Calculated properties

Ti₄MoRu₃ [P4/mmm, tetragonal], niobium atom occupying a titanium lattice site (next to 8 Ru), substitution level 1/16
functional: PET-OMAD-S (machine-learned potential)
energy of substitution: 0.83 eV